DFT results

WMoO6 (tungsten molybdenum oxide) (space group Pmn2_1), 2D form, 2 layers / r2SCAN+rVV10 / average electron effective mass: 0.55 m_e